First-principles data

Calculations on Al2ZnRh4Ni [P4/mmm, #123] with r²SCAN yield a volume of 13.1 Å³ per atom. With r²SCAN, we obtain for Au6MgSc2 [C2/m, #12] a volume of 18.2 Å³ per atom. With r²SCAN, we obtain for Ga16Co3Tb4 [P4/mmm, #123] a volume of 17.1 Å³ per atom. Calculations on UCo2Zn20 [Fd-3m] with r²SCAN yield a volume of 14.5 Å³ per atom. Calculations on MnGe2 [I4/mcm, #140] with r²SCAN yield a volume of 15.2 Å³ per atom. With r²SCAN, we obtain for Rh3NiNb2 [Cmmm, #65] a volume of 14.4 Å³ per atom. With r2SCAN+U, we obtain for Cr4Bi3LaO12 [Pm, #6] a volume of 11.7 Å³ per atom. With r2SCAN+rVV10, we obtain for Li2CaThTe4 [P2/m] a volume of 29.9 Å³ per atom.